First-principles data

We ran PBEsol on r2SCAN geometries on one impact of a neutral 25 eV Ar atom on pristine (100)-oriented Si0.5Ge0.5 surface with p(2×2)-ordered asymmetric dimers (incident along the normal, aimed at a point 0.1 Å from the highest Si atom, on a line that passes 0.10 Å from Si 0.9 Å below the top and 1.97 Å from Ge 3.1 Å below the top, slab at 0 K) (remark: not checked against measurements; not converged with the k-mesh; one trajectory, not a mean) and found that its lasting change in total energy on going from the undisturbed target and free incident particle to the relaxed target plus any departed particles at rest is 5.07 eV.